compound, case, method, remark, ground-state Bader charge of Hf [e], Bader charge of Hf with the core hole (hole charge included) [e], "number of electrons gained by the adsorbate on core-hole formation from Bader analysis, which overestimates the charge transfer"
"Ru(0001), with a quarter layer of O in hcp hollows (2×2)", "Hf atom (in Cl3Hf; bonded to 3 Cl, and to O and Ru of the surface) of the adsorbed product of the step HfCl4 → HfCl3* + Cl*, coverage 0.99 per nm²", r²SCAN on r²SCAN+rVV10 geometries, the product may have lower forms, 2.21, 2.02, 1.04
adsorbate-free Rh (111) facet, "Hf atom (in Cl3Hf; bonded to 3 Cl, and to 3 Rh of the surface) of the adsorbed product of the step HfCl4 → HfCl3* + Cl*, θ = 1.01 nm⁻²", r²SCAN on r²SCAN+rVV10 geometries, the product may have lower forms, 2.05, 1.81, 1.07